According to r2SCAN+rVV10, the band of the O-H stretch of OH bonded to B (one mode per cell) at the reacting site before the step B-O-H* + Hf(NMe2)4 → B-O-Hf(NMe2)3* + HNMe2 (earlier: BCl3 binds at O-H and loses Cl as HCl, then H2O replaces the grafted group's Cl with OH, releasing HCl (twice)) on α-cristobalite SiO2(101) with 4.9 single silanols per nm² (1.6 nm² cell) has a mean length of the bonds involved in the stretch of 0.962 Å and a Cartesian force constant of the bonded pair projected onto the bond axis of 49.1 eV/Å².